Calculated properties

Compound; Symmetry; System; Theory; Remark; Result; experiment
Br2Rb; C2/m, #12; -; GGA-PBEsol; without LO-TO splitting; ω_max(Γ) 227 1/cm; -
GeGa2O4; Ama2; +2% biaxial strain in the (010) plane; r²SCAN; -; "frequency of the lowest Γ-point optical mode (negative values denote imaginary frequencies) 42.63 1/cm; ⟨ε_∞⟩ 3.540; long-wavelength index of refraction (isotropic average) 1.881"; -
InMgZr2; P4/mmm, #123; -; LDA; -; "near-Fermi-level density of states (DOS, window half-width ≈ 0.2 eV) 0.838 states/eV per atom; average v_F 3.420 10⁵ m/s"; -
AuZr7; P4/mmm, #123; -; LDA; -; calculated E_g 0.00 eV; -
Ga2InPd3Rh3Zn3; Cmm2, #35; under 4 GPa pressure; HSEsol; -; calculated E_g 0.00 eV; -
AgAsCl6Cs; C2, #5; -; SCAN+rVV10; doubtful: the average over energy may be far from the value at the Fermi level itself, and can even change the other way; near-Fermi-level density of states (DOS, window half-width ≈ 0.2 eV) 0.579 states/eV per atom; -
GeO8SnZn4; C2/m, #12; -; r²SCAN+D3(BJ); -; average volume per atom 11.0 Å^3/atom; -
Au5La; P6/mmm, #191; -; WC; -; near-Fermi-level density of states (DOS, window half-width ≈ 0.2 eV) 0.538 states/eV per atom; -
Ga2LaY; Amm2, #38; -; r²SCAN; -; "lattice parameter a 4.158 Å; lattice parameter b 4.464 Å; lattice constant c 11.29 Å; ρ 5.824 g/cm^3; mean distance to the closest neighbouring atom 2.880 Å"; -
GaIn2Se2Te; P3m1, #156; +1.6% [11-20] uniaxial strain; rVV10; -; "strain energy per atom 1.199 meV atom⁻¹; uniaxial normal stress (compression negative) 0.765 GPa"; -
Al; Fm-3m; -; r²SCAN; -; "lattice parameter a 3.994 Å; ρ 2.813 g/cm^3; mean distance to the closest neighbouring atom 2.824 Å; shortest Al–X distance (X any atom) 2.824 Å"; a = 4.05 Å (fcc, 298 K, X-ray diffraction), density = 2.7 g/cm³ (cubic, 293 K)
LaMgZn2Al2; P-3m1; -; MACE-MPA-0 (machine-learned potential); -; K_0 65 GPa; -